Formula & Symmetry & System & Method & Remark & Result \\
\hline
Ga4SeS5 & - & 2D sheet & PET-MAD-S 1.6+D3(BJ) (machine-learned potential) & - & E_f -0.63 eV per atom \\
SbNbC2 & - & sheet, +2.4% uniaxial strain in its plane, at right angles to a shortest lattice vector & PBE+SOC & doubtful & ionisation energy 5.71 eV \\
In7AlN8 & Pm & (001) plane strained biaxially by +1% & r2SCAN & - & lattice constant a 6.119 Å; b-axis lattice constant 3.521 Å; lattice parameter c 11.22 Å; density ρ 6.479 g cm⁻³; avg. NN distance r_NN 2.097 Å; distance from indium to the closest atom in its first coordination shell 2.141 Å \\
LiAg3 & P6_3/mmc & - & optB86b-vdW & doubtful & mean density of states in a window of roughly ±0.2 eV centred on E_F 0.306 states/eV per atom \\